Crystal  System  Method  Remark  Result
clean distorted cubic-phase TaN(100)  reaction Ru(dmbd)(CO)3 → C9H9O3Ru* + H* (by C-H scission, on the surface's metal atoms; Ru(dmbd)(CO)3 = tricarbonyl(2,3-dimethylbutadiene)ruthenium), A = 1.54 nm², P = 10 Pa  transition-state theory on r²SCAN+rVV10  this method missed its lab check on sticking probabilities; a structure isn't fully relaxed; includes a rearrangement of the surface; its electronic state is in doubt; other bonds change too; the adsorbed molecule has a nearly broken bond; the ideal slab's distortion is peculiar to this cell; with estimated vibrations  Arrhenius activation energy of the reaction from the adsorbed state (250 °C) 1.22 eV; log10 of the prefactor of the reaction from the adsorbed state in s⁻¹ (250 °C) 13.6; log10 of the rate constant of the reaction from the adsorbed state in s⁻¹ (250 °C) 1.8
Ta (110), bare  reaction HfCl4 → HfCl3* + Cl* at a full inhibitor layer of aniline (bound by aniline → C6H6N* + ½ H2; 2.4 per nm²), less one molecule per cell,, A = 1.23 nm², P = 10 Pa  transition-state theory on optB88-vdW//r²SCAN+rVV10  not checked against measurements; the product can fall back, so it assumes a further step that takes 1 s; with estimated vibrations  log10 of the net rate per site in s⁻¹, ignoring competing reactions (150 °C) -6.3; log10 of the net rate per site in s⁻¹, ignoring competing reactions (250 °C) -4.9; log10 of the net rate per site in s⁻¹, ignoring competing reactions (350 °C) -4.0
amorphous HfO2 carrying chemisorbed O-Co(C5H5)* (from CoCp2 + O-H*, CpH eliminated), 6.7 OH per nm²  reaction Co(C5H5)* + H2 → CoH(C5H5)* + H* (with that H on an atom that held the fragment), A = 1.19 nm², P = 10 Pa  transition-state theory on ωB97M-V//r²SCAN+rVV10  not checked against measurements; one patch of a glass that a learned potential made; the precursor's own reaction is doubtful; the reference surface relaxed to a lower form; with estimated vibrations  log10 of the rate constant of the reaction from the adsorbed state in s⁻¹ (250 °C) 1.0
bare C54-TiSi2(001)  reaction Ru(EtCp)(dmpd) → Ru(EtCp)* + dmpd* (Ru(EtCp)(dmpd) = (2,4-dimethylpentadienyl)(ethylcyclopentadienyl)ruthenium), 1.57 nm² cell  rev-vdW-DF2//r²SCAN+rVV10  r2SCAN+rVV10 missed its lab check on barriers; a higher saddle may lie on the way; the saddle may be that of another motion; the slab has a lower form  transition-state energy (relative to the separated reactants) -1.98 eV
amorphous TiO2 with 4.1 OH/nm²  reaction O-H* + Mo(C6H6)2 → O-Mo(C6H6)(C6H6·H)*, A = 1.46 nm², P = 10 Pa  transition-state theory on rev-vdW-DF2//r²SCAN+rVV10  this method missed its lab check on sticking probabilities; a lower path may exist; a structure isn't fully relaxed; an electron probably moves on adsorption; one patch of a glass that a learned potential made; the adsorbed molecule is an ion; the path was followed in a higher electronic state; the product can fall back, so it assumes a further step that takes 1 s; with estimated vibrations  log10 of the net rate per site in s⁻¹, ignoring competing reactions (150 °C) -5.9; log10 of the net rate per site in s⁻¹, ignoring competing reactions (250 °C) -4.8; log10 of the net rate per site in s⁻¹, ignoring competing reactions (350 °C) -5.8; log10 of the net rate per site in s⁻¹, ignoring competing reactions (450 °C) -6.7
amorphous SiO2 with 4.1 OH per nm²  reaction O-[C3H9Si]* + TiBr4 → O-TiBr3* + [C3H9Si]Br at a full inhibitor layer of (dimethylamino)trimethylsilane (bound by SiMe3(NMe2) + H* → SiC3H9* + C2H7N; 2.8 per nm²), 1.45 nm² cell  r²SCAN+rVV10  not checked against measurements; one patch of a glass that a learned potential made; the slab has a lower form  transition-state energy (relative to the separated reactants) 1.52 eV; activation barrier (from the adsorbed state) 1.99 eV; reaction energy (from the separated reactants to the adsorbed products) 0.01 eV; reaction energy (from the separated reactants to the separated products) -0.16 eV
Cu (110), bare  reaction HfCl4 → HfCl3* + Cl* at a full inhibitor layer of (dimethylamino)trimethylsilane (bound by SiMe3(NMe2) → SiC5H14N* + ½ H2; 1.9 per nm²), 1.08 nm² supercell  optB88-vdW//r²SCAN+rVV10  not checked against measurements; a product has no bond to the surface, and might desorb; the inhibitors move aside, over an unknown barrier  reaction energy (from the separated reactants to the adsorbed products) -0.96 eV
hydroxylated wurtzite ZnO(0001), with 5.6 bridging OH per nm²  reaction [C4H9S]* + HfCl4 → Cl* + [C4H9S]HfCl3* at a full inhibitor layer of butanethiol (bound by BuSH + OH* → C4H9S* + H2O; 5.5 per nm²), 1.44 nm² cell, gas at 10 Pa  transition-state theory on HSE06-D3(BJ)//r²SCAN+rVV10  not checked against measurements; from a constrained structure, not a true saddle; in the adsorbed product the ligand only bridges to the surface; other bonds change too; the polar slab has an unscreened field; the product can fall back, so it assumes a further step that takes 1 s; the top may be a constrained point on the way into the layer; the top of the way in, as none of the reaction's own was located; with estimated vibrations  log10 of the net rate per site in s⁻¹, ignoring competing reactions (150 °C) -22.5; log10 of the net rate per site in s⁻¹, ignoring competing reactions (250 °C) -18.4; log10 of the net rate per site in s⁻¹, ignoring competing reactions (350 °C) -16.3
bare Ru(0001)  reaction Hf(MeCp)2Me2 → Hf(MeCp)2Me* + Me* (Hf(MeCp)2Me2 = dimethylbis(methylcyclopentadienyl)hafnium), 1.57 nm² cell, gas at 10 Pa  transition-state theory on optB88-vdW//r²SCAN+rVV10  r2SCAN+rVV10 missed its lab check on sticking probabilities; a higher saddle may lie on the way; a lower path may exist; other bonds change too; the adsorbed molecule has a nearly broken bond; with estimated vibrations  log10 of the net rate per site in s⁻¹, ignoring competing reactions (150 °C) 4.1; log10 of the net rate per site in s⁻¹, ignoring competing reactions (250 °C) 4.1; log10 of the net rate per site in s⁻¹, ignoring competing reactions (350 °C) 4.0; log10 of the net rate per site in s⁻¹, ignoring competing reactions (450 °C) 4.0
W (110), bare  reaction Hf(NMe2)4 → C8H23HfN4* + H* (by C-H scission; Hf(NMe2)4 = tetrakis(dimethylamido)hafnium) at a full inhibitor layer of pinacolborane (bound by HBpin → BC6H12O2* + ½ H2; 2.7 per nm²), 1.48 nm² supercell  r²SCAN+rVV10  not checked against measurements  transition-state energy (relative to the separated reactants) 1.54 eV; activation barrier (from the adsorbed state) 2.31 eV; shift of the transition-state energy by the inhibitor (inhibited less uninhibited surface, each at its best site) 5.16 eV
native oxide of molybdenum, modeled as amorphous MoO3 with 4.1 OH per nm²  reaction BuPO3H2* → BuPO3H2 at a full inhibitor layer of butylphosphonic acid (bound by BuPO3H2 + OH* → PC4H10O3* + H2O; 3.4 per nm²), 1.46 nm² supercell  transition-state theory on optB88-vdW//r²SCAN+rVV10  r2SCAN+rVV10 missed its lab check on layers' densities and losses; from a constrained structure, not a true saddle; one patch of a glass that a learned potential made; with estimated vibrations  log10 of the net rate per site in s⁻¹, ignoring competing reactions (150 °C) -7.8; log10 of the net rate per site in s⁻¹, ignoring competing reactions (250 °C) -2.3; log10 of the net rate per site in s⁻¹, ignoring competing reactions (350 °C) 1.4; log10 of the net rate per site in s⁻¹, ignoring competing reactions (450 °C) 3.7
Si(100)-(2×1):Cl with one Cl per dimer atom  reaction Mo(PhEt)2 → Mo(PhEt)* + PhEt (Mo(PhEt)2 = bis(ethylbenzene)molybdenum), A = 1.18 nm², P = 10 Pa  transition-state theory on HSE06-D3(BJ)//r²SCAN+rVV10  r2SCAN+rVV10 missed its lab check on sticking probabilities; a lower path may exist; an electron probably moves on adsorption; from a constrained structure, not a true saddle; its electronic state is in doubt; with estimated vibrations  Arrhenius activation energy of the reaction from the adsorbed state (250 °C) 2.36 eV; log10 of the rate constant of the reaction from the adsorbed state in s⁻¹ (250 °C) -11.6
amorphous WO3 with 4.1 OH per nm² (a model of tungsten's native oxide), carrying the product of O-H* + Ru(dmbd)(CO)3 → O-Ru(CO)3(dmbd·H)*  reaction Ru(CO)3(dmbd·H)* + H2 → Ru(CO)2(dmbd·H)(H2)* + CO, A = 1.46 nm², P = 10 Pa  transition-state theory on HSE06-D3(BJ)//r²SCAN+rVV10  not checked against measurements; one patch of a glass that a learned potential made; with estimated vibrations  Arrhenius activation energy of desorption of the gaseous product (250 °C) 0.22 eV; log10 of the rate constant of desorption of the gaseous product in s⁻¹ (250 °C) 11.2
amorphous Al2O3 with 7.2 OH per nm²  reaction O-H* + Ru(dmpd)2 → O-Ru(dmpd)* + Hdmpd (Ru(dmpd)2 = bis(2,4-dimethylpentadienyl)ruthenium), 2.22 nm² cell  rev-vdW-DF2//r²SCAN+rVV10  r2SCAN+rVV10 missed its lab check on barriers; a lower path may exist; one patch of a glass that a learned potential made; the saddle may be that of another motion; the slab has a lower form  activation barrier (from the adsorbed state) 1.24 eV; transition-state energy (relative to the separated reactants) 0.23 eV
bare TiN(100) surface  reaction [C6H5N]H* + WOCl4 → [C6H5N]WOCl3* + HCl at a full inhibitor layer of aniline (bound by aniline → C6H6N* + ½ H2; 4.5 per nm²), less one molecule per cell,, A = 1.78 nm², P = 10 Pa  transition-state theory on rev-vdW-DF2//r²SCAN+rVV10  not checked against measurements; an upper limit; with estimated vibrations  log10 of the net rate per site in s⁻¹, ignoring competing reactions (250 °C) 4.1; log10 of the net rate per site in s⁻¹, ignoring competing reactions (400 °C) 4.0; log10 of the net rate per site in s⁻¹, ignoring competing reactions (550 °C) 4.0
Mo (110), bare  reaction MoCl5 → MoCl4* + Cl* at a full inhibitor layer of benzenethiol (bound by PhSH → C6H5S* + ½ H2; 2.0 per nm²), less one molecule per cell,, A = 1.54 nm², P = 10 Pa  transition-state theory on rev-vdW-DF2//r²SCAN+rVV10  not checked against measurements; its electronic state is in doubt; the product can fall back, so it assumes a further step that takes 1 s; with estimated vibrations  log10 of the net rate per site in s⁻¹, ignoring competing reactions (250 °C) 1.1; log10 of the net rate per site in s⁻¹, ignoring competing reactions (400 °C) 0.8; log10 of the net rate per site in s⁻¹, ignoring competing reactions (550 °C) 0.7